Simulation summary

Calculations on Sr<sub>3</sub>Ga<sub>2</sub>O<sub>6</sub> (space group I4/mmm, tetragonal) with r²SCAN+U yield a magnetization M of 0.00 μB per atom.

Calculations on Ga<sub>8</sub>As<sub>7</sub>P (space group F-43m, cubic) with a fit to the RPA's screening (on r²SCAN's bands) yield a screening parameter μ of 1.21 Å⁻¹.

With r²SCAN+rVV10, we obtain for La<sub>10</sub>Pb<sub>3</sub>Sb<sub>3</sub> (space group P-62m, hexagonal) a magnetization M of 0.39 μB per atom.

With r2SCAN, we obtain for Mn2Co3Al (space group P-3m1) a ΔH<sub>f</sub> of -0.27 eV atom⁻¹.